{"formula": "single Zn adatom on a free monolayer of MoS2, with one top S in 16 missing", "case": "adsorbed without reacting with the surface", "xc": "r2SCAN+rVV10", "remark": "this method missed its lab check", "binding energy against the free atom (positive if bound) [eV]": 1.09}
{"formula": "single Ti adatom on bare rutile TiO2(110)", "case": "adsorbed without reacting with the surface", "xc": "HSE06+D3(BJ)//r2SCAN+rVV10", "remark": "the same calculation in r2SCAN+rVV10 missed its lab check; the intact adatom is only metastable; the program warned about an electronic state; depends on the slab's thickness", "binding energy against the free atom (positive if bound) [eV]": 4.70}
{"formula": "Mn_1 on Mo(110)", "case": "adsorbed without reacting with the surface", "xc": "r2SCAN+rVV10", "remark": "this method missed its lab check", "binding energy against the free atom (positive if bound) [eV]": 3.31}
{"formula": "a single Co adatom on bare wurtzite ZnO(10-10)", "case": "unreacted with the surface", "xc": "r2SCAN+rVV10", "remark": "this method missed its lab check", "binding energy against the free atom (positive if bound) [eV]": 2.48}
{"formula": "Al on 1L 1T-SnS2 (one adsorbed atom)", "case": "adsorbed without reacting with the surface", "xc": "HSE06+D3(BJ)//r2SCAN+rVV10", "remark": "the same calculation in r2SCAN+rVV10 missed its lab check; the intact adatom is only metastable; the program warned about an electronic state", "binding energy against the free atom (positive if bound) [eV]": 2.37}
{"formula": "single Nb adatom on bare C54-TiSi2(001)", "case": "allowing chemical reaction with the surface", "xc": "PBEsol", "remark": "the same calculation in r2SCAN+rVV10 missed its lab check; may include a change of the surface itself; it reacts with the surface, and a lower structure may well be missing; the program warned about an electronic state; the thin slab distorts; the surface is metastable, as it has a lower form", "binding energy against the free atom (positive if bound) [eV]": 8.69}
{"formula": "single Re atom adsorbed on clean RuO2(110)", "case": "allowing chemical reaction with the surface", "xc": "PBEsol", "remark": "the same calculation in r2SCAN+rVV10 missed its lab check; it reacts with the surface, and a lower structure may well be missing; the slab's magnetism may be an artefact", "binding energy against the free atom (positive if bound) [eV]": 7.85}
{"formula": "single Sn atom adsorbed on clean GaAs(110)", "case": "adsorbed without reacting with the surface", "xc": "PBEsol", "remark": "the same calculation in r2SCAN+rVV10 missed its lab check; the program warned about an electronic state", "binding energy against the free atom (positive if bound) [eV]": 2.89}
{"formula": "single Pd adatom on 1L-MoSe2", "case": "adsorbed without reacting with the surface", "xc": "r2SCAN+rVV10", "remark": "this method missed its lab check", "binding energy against the free atom (positive if bound) [eV]": 2.48}
{"formula": "Sn_1 on Rh(111)", "case": "adsorbed without reacting with the surface", "xc": "RPBE", "remark": "the same calculation in r2SCAN+rVV10 missed its lab check", "binding energy against the free atom (positive if bound) [eV]": 4.07}
{"formula": "single aluminum adatom on the (111) surface of TiN with a full monolayer of fluorine where the next nitrogen layer would be", "case": "adsorbed without reacting with the surface", "xc": "PBEsol", "remark": "the same calculation in r2SCAN+rVV10 missed its lab check; the intact adatom is only metastable; an idealized termination", "binding energy against the free atom (positive if bound) [eV]": 1.25}
{"formula": "a single Bi adatom on monolayer WS2", "case": "unreacted with the surface", "xc": "HSE06+D3(BJ)//r2SCAN+rVV10", "remark": "the same calculation in r2SCAN+rVV10 missed its lab check", "binding energy against the free atom (positive if bound) [eV]": 0.52}
{"formula": "In_1 on Ag(111)", "case": "adsorbed without reacting with the surface", "xc": "PBEsol", "remark": "the same calculation in r2SCAN+rVV10 missed its lab check", "binding energy against the free atom (positive if bound) [eV]": 2.51}
{"formula": "one Mg adatom on H-terminated Ru(0001) with H in every fcc hollow", "case": "adsorbed without reacting with the surface", "xc": "r2SCAN+rVV10", "remark": "this method missed its lab check", "binding energy against the free atom (positive if bound) [eV]": 1.63}
{"formula": "a single Mn adatom on bare MgO(100)", "case": "unreacted with the surface", "xc": "rev-vdW-DF2", "remark": "the same calculation in r2SCAN+rVV10 missed its lab check", "binding energy against the free atom (positive if bound) [eV]": 0.86}